In experiments on Ag2SrSiS4 (I-42m), the band gap is 2.08 eV (tetragonal). When Ag₂SrSiS₄ (No. 121) is calculated with hybrid DFT (HSE06), the calculated band gap Eg is 1.74 eV.